V₂MgCl₆ (C2/m, #12)
functional: r²SCAN+D3(BJ)
remark: not the ground state
unit-cell edge length a: 13.09 Å
b: 3.618 Å
lattice constant c: 8.500 Å
calculated density: 2.886 g/cm^3
mean nearest-neighbor separation: 2.484 Å
lattice parameter β (conventional cell): 104.2 deg

ThLi₂K₂S₄ (C2/m, #12)
functional: DFT-HSE06
unit-cell edge length a: 14.96 Å
b: 4.144 Å
lattice constant c: 7.558 Å